First-principles data

GdVO4 [I41/amd], (110) surface, 10.3 Å film by DFT-PBE => ionization potential (IP) 7.4 eV
(10-10) hexagonal CdSe surface, 3.8 Å slab by PBE+D3(BJ) => ionization potential (IP) 5.5 eV; vs experiment: CdSe (wurtzite, P63mc): ionisation energy 6.62 eV (photothreshold)
InGa2Se3, Ge substituting for In (site 2 of 2) in a sheet, 16.7% Ge by hybrid DFT (HSE06) (remark: doubtful: the k-mesh, or the interpolation on it, may be too coarse) => ionization potential (IP) 4.0 eV
(11-20) ordered Ga0.5Al0.5As0.75Sb0.25 surface [R3m, #160], 8.2 Å slab by DFT-PBEsol => ionization potential (IP) 5.0 eV
SnSb2Te4, 2D form by rSCAN => ionization potential (IP) 5.0 eV
Na3Li3Cl4I2 [P2/m], (110) surface, 6.9 Å film by HSE06@PBE => ionization potential (IP) 6.8 eV
(100) HgTeWO6 surface [P-42_1m, #113], 5.3 Å slab by HSE06@PBE => ionization potential (IP) 8.3 eV
ordered In0.5Ga0.5S0.5Se0.5 [R3m, #160], 2D form, 2-layer by DFT (LDA) (remark: doubtful) => ionization potential (IP) 5.6 eV
(010) MgGeP2 surface [Pna2_1, #33], 12.2 Å slab by PBE+D3(BJ) => ionization potential (IP) 5.3 eV
(10-10) Mg4PBr5 surface [P-62m, #189], 6.8 Å slab by DFT (r2SCAN) => ionization potential (IP) 5.9 eV
TaPO5 [P4/nmm], (100) surface, 12.9 Å film by DFT-PBEsol => ionization potential (IP) 7.8 eV
Cd2ZnS2Se [Imm2], (100) surface, 4.1 Å film by PBE+D3(BJ) => ionization potential (IP) 5.8 eV
(11-20) ordered Hg0.5Zn0.5Te surface [R3m, #160], 4.4 Å slab by r²SCAN+D4 => ionization potential (IP) 5.4 eV
zinc-blende InP [F-43m], (110) surface, 6.3 Å film by DFT-PBE => ionization potential (IP) 5.2 eV; vs experiment: ionisation energy 5.77 eV (single crystal, (110) face, 1x1 surface)
magnesium oxide MgO, (110) slab, 10.4 Å slab by DFT-PBE => ionization potential (IP) 4.6 eV; vs experiment: MgO (Fm-3m): ionisation energy 9.1 eV (UPS)
(100) KLaC2O6 surface [Pmn2_1, #31], 7.7 Å slab by DFT-PBEsol => ionization potential (IP) 5.8 eV
(11-20) Al3P2As surface [P3m1, #156], 9.9 Å slab by RPBE+D3 => ionization potential (IP) 5.5 eV
(100) ordered Zr0.5Ti0.5O2 surface [Pmn2_1, #31], 7.8 Å slab by DFT-PBEsol => ionization potential (IP) 7.4 eV
(100) β-Ga2O3 surface, 17.9 Å slab by DFT-PBE => ionization potential (IP) 7.0 eV
ZnWO4 [P2/c], (010) surface, 17.5 Å film by HSE06@PBE => ionization potential (IP) 8.5 eV
magnesium zinc chloride Mg2ZnCl6, Cl-site S (SCl) (next to 1 Mg and 2 Zn) in a sheet, substituted fraction x = 1/18 by DFT-PBE (remark: doubtful) => ionization potential (IP) 7.4 eV
(010) M'-YTaO4 surface, 5.4 Å slab by HSE06@PBE => ionization potential (IP) 8.9 eV
(100) Si3GeSn2 surface [I-4m2, #119], slab thickness 4.1 Å, H-passivated by PBE0@PBE => ionization potential (IP) 5.6 eV
(010) ordered Hf0.5Ti0.5O2 surface [P2_1/m, #11], 3.6 Å slab by DFT-PBE => ionization potential (IP) 7.8 eV
(010) ordered In0.2Ga0.8P surface [Cm, #8], 3.9 Å slab by optB88-vdW => ionization potential (IP) 5.8 eV
SiGeO4 [Cmmm], (100) surface, 12.3 Å film by HSE06@PBE => ionization potential (IP) 9.5 eV
stranskiite (CuZn2As2O8), (001) slab, 12.6 Å slab by r²SCAN+D3(BJ) => ionization potential (IP) 7.7 eV
(110) NaCl-type KH surface, 7.9 Å slab by LAK => ionization potential (IP) 3.7 eV
bismuth sulfide Bi2S3 [R-3m, #166], 2D form, 1L by HSE06@PBE => ionization potential (IP) 6.8 eV
(11-20) ordered In0.5Ga0.5As surface [P3m1, #156], 8.4 Å slab by DFT (LDA) => ionization potential (IP) 5.2 eV
(111) Si surface, slab thickness 9.4 Å, H-passivated by WC => ionization potential (IP) 4.8 eV
Pb4SnTe5 [R-3m], (11-20) surface, 4.5 Å film by hybrid DFT (HSE06) => ionization potential (IP) 5.0 eV